Q: What does transition-state theory on r2SCAN+rVV10 (no better than guessing on published processes) give for the initial uptake of MoCl5 with no inhibitor on bare Mo(110) versus β-Si3N4(0001) with 6.0 Si-H and 6.0 NH per nm² (precursor gas at 10 Pa) (remark: this method missed its lab check on sticking probabilities; first steps on ideal surfaces, not a film's selectivity; the limits are for a further step that takes 1 s or no time; this approach missed its lab check on selectivity; uptake on H-terminated Si3N4 is rough; uptake on Mo(110) may be too high)?
A: The lower limit of the decimal logarithm of the uptake rate on Mo(110) relative to that on H-passivated Si3N4 at 250 °C is 9.1 and the upper limit of the uptake-rate contrast in decades, Mo(110) over H-terminated Si3N4, at 250 °C is 10.2.